Calculated properties

[GGA-PBE] GeTe, sheet: IP = 4.3 eV
[GGA-PBE] GeSe4Sn, freestanding sheet, in the ZrSnSe4 lattice: IP = 6.0 eV
[r²SCAN] GeSb2Se4, sheet (remark: doubtful): IP = 5.0 eV
[optB88-vdW] Ge2SSe, freestanding sheet, biaxial strain ε∥ = +1%: IP = 5.0 eV
[SCAN] GeSb2Se2Te2, freestanding sheet (remark: doubtful): IP = 5.8 eV
[HSE] CdCl2, sheet: IP = 8.8 eV
[GGA-PBEsol] PbS (lead sulfide), freestanding sheet: IP = 4.4 eV
[WC] Sb2SeTe2, freestanding sheet, biaxial strain ε∥ = -0.8% (remark: doubtful): IP = 4.9 eV